r2SCAN on r2SCAN+rVV10 geometries predicts that an I atom (bonded to Ti, and to Hf of the surface; one of 3 alike) of intact adsorbed TiI4 on hydroxyl-covered monoclinic HfO<sub>2</sub>(-111) with OH densities of 2.3 nm⁻² (terminal) and 2.3 nm⁻² (bridging) (surface concentration Γ = 0.76 nm⁻²) (remark: a bond of the surface opens) has a ground-state QTAIM charge of I of -0.49 e, a Bader charge of I with the core hole (hole charge included) of 0.09 e, an adsorbate's uptake of Bader electrons in response to core ionisation (overstates the charge transfer) of 0.21 and a CLS_max − CLS_min for I 3d5/2 over like atoms (initial state) of 0.18 eV.